Simulation summary

r²SCAN predicts that ytterbium copper antimonide (YbCuSb) [P63/mmc] has an elastic tensor component C11 of 144 GPa, an elastic tensor component C12 of 60.6 GPa, an elastic tensor component C13 of 35.6 GPa, an elastic tensor component C33 of 66.7 GPa and an elastic tensor component C44 of 39.6 GPa.
r²SCAN gives intermetallic Sc2TaRu3 [Cmmm] an elastic tensor component C44 of 82.0 GPa, an elastic tensor component C55 of 77.3 GPa and an elastic tensor component C66 of 123 GPa.